Mg2YSi2 (P4/mmm), neutral antisite silicon on the magnesium sublattice (site 2 of 2), 30-atom cell, from the pure elements by HSE (remark: doubtful: it includes the strain energy of another functional's geometry) → formation energy 1.32 eV
Co13Ni3 (Amm2), neutral nickel vacancy (next to 9 Co and 3 Ni), 32-atom cell, Ni-rich by GGA-PBEsol → formation energy 2.09 eV
CaPdCd (Pnma), neutral antisite palladium on the cadmium sublattice, 24-atom cell, from the pure elements by DFT-LDA (remark: doubtful: it includes the strain energy of another functional's geometry) → formation energy 0.40 eV
W2Ir9Ni (P4/mmm), neutral W vacancy, 48-atom cell, from the pure elements by GGA-PBEsol → formation energy 3.38 eV
Rb3K2AuBi2 (R-3m), neutral gold vacancy, 32-atom cell, from the pure elements by HSE → formation energy 1.45 eV
SnGe2STe2 (Pm), neutral Sn-on-S antisite (next to 4 Ge and 2 Sn), 24-atom cell, from the pure elements by mBEEF (remark: doubtful: it includes the strain energy of another functional's geometry) → formation energy 1.53 eV
SrCaGaSi (Amm2), neutral antisite silicon on the gallium sublattice, 28-atom cell, from the pure elements by r²SCAN → formation energy -0.06 eV
BaSr2S3 (P-3m1), neutral antisite barium on the strontium sublattice, 24-atom cell, from the pure elements by HSE (remark: doubtful: it includes the strain energy of another functional's geometry) → formation energy 0.12 eV
MgZr4Cu (P4/mmm), neutral Zr-on-Cu antisite, 24-atom cell, from the pure elements by r²SCAN → formation energy 1.81 eV
GaAl7Sb8 (Cm), neutral Sb vacancy (site 4 of 8), 32-atom cell, from the pure elements by DFT-LDA (remark: doubtful: it includes the strain energy of another functional's geometry) → formation energy 3.56 eV
Sn4Ge3Si5 (Pm), neutral silicon self-interstitial, 24-atom cell, from the pure elements by GGA-PBEsol → formation energy 2.21 eV
Ga5AlSn (P4/mmm), neutral antisite gallium on the tin sublattice, 28-atom cell, from the pure elements by vdW-DF2 (remark: doubtful: it includes the strain energy of another functional's geometry) → formation energy -0.67 eV
VNi14Si (P4/mmm), neutral nickel vacancy (site 2 of 5), 32-atom cell, from the pure elements by PET-OMat-S (machine-learned potential) → formation energy 1.26 eV
SrIrZnGa (R3m), neutral strontium vacancy, 32-atom cell, from the pure elements by GGA-PBEsol → formation energy 2.93 eV
Cs3MnH5 (I4/mcm), neutral manganese vacancy, 36-atom cell, from the pure elements by SevenNet-0 (machine-learned potential) → formation energy 1.00 eV
Ti5P3 (P63/mcm), neutral phosphorus self-interstitial, 32-atom cell, P-rich by r²SCAN → formation energy -1.58 eV
Nb2Ti3C5 (R-3m), neutral Ti vacancy (site 1 of 2), 40-atom cell, from the pure elements by GGA-PBEsol (remark: doubtful: the cell's symmetry or starting geometry may have kept it from a lower structure) → formation energy 8.04 eV
BaLaNiBiO6 (Cm), neutral Ba vacancy, 40-atom cell, from the pure elements by optB88-vdW (remark: doubtful: it includes the strain energy of another functional's geometry) → formation energy 8.21 eV
CsHSe (P-1), neutral Se vacancy, 36-atom cell, from the pure elements by MACE-MPA-0 (machine-learned potential) (remark: doubtful: it relaxed to a cell whose proportions differ from the given one's by over 8%) → formation energy 2.20 eV
Mo2IrRh (Pmm2), neutral molybdenum vacancy (site 2 of 2), 32-atom cell, from the pure elements by optPBE-vdW (remark: doubtful: it includes the strain energy of another functional's geometry) → formation energy 2.57 eV
La2CoPtO6 (P21/c), neutral lanthanum vacancy, 40-atom cell, from the pure elements by r²SCAN → formation energy 9.97 eV
BaZn3Ga4 (P4/mmm), neutral gallium vacancy, 32-atom cell, from the pure elements by r2SCAN+SOC (remark: doubtful: it includes the strain energy of another functional's geometry) → formation energy 1.26 eV
ordered CdS0.8Se0.2 (R-3m), neutral cadmium vacancy (site 1 of 3), 30-atom cell, from the pure elements by GGA-PBEsol → formation energy 2.43 eV
Ca2RhPt3 (R-3m), neutral carbon interstitial, 24-atom cell, from the pure elements by r²SCAN → formation energy 2.43 eV
Ca2Ni3CuSi2 (P3m1), neutral antisite silicon on the copper sublattice, 32-atom cell, from the pure elements by r2SCAN+rVV10 (remark: doubtful) → formation energy -0.48 eV
In3Ga3AlAs7 (P1), neutral Al-on-Ga antisite (site 2 of 3), 28-atom cell, from the pure elements by r2SCAN+D4 (remark: doubtful: it includes the strain energy of another functional's geometry) → formation energy -0.35 eV
IrRh (Pmmn), neutral rhodium vacancy, 32-atom cell, Ir-rich by r²SCAN → formation energy 1.69 eV
CaY2Pd (P4/mmm), neutral calcium vacancy, 32-atom cell, from the pure elements by GGA-PBEsol → formation energy 1.03 eV
PbCd2STe2 (P3m1), neutral cadmium vacancy (next to 4 Te), 24-atom cell, from the pure elements by vdW-DF3-opt2 (remark: doubtful: it includes the strain energy of another functional's geometry) → formation energy 2.23 eV
ZnV2O4 (R3m), neutral oxygen vacancy (site 4 of 4), 28-atom cell, from the pure elements by GAM (remark: doubtful: it includes the strain energy of another functional's geometry) → formation energy 4.41 eV
Ba2SrPd9 (C2/m), neutral palladium self-interstitial, 36-atom cell, from the pure elements by GGA-PBEsol (remark: doubtful: it relaxed to a cell whose proportions differ from the given one's by over 8%) → formation energy 1.71 eV
Ruddlesden-Popper SrGd2Al2O7, neutral strontium vacancy, 48-atom cell, from the pure elements by GGA-PBEsol → formation energy 8.63 eV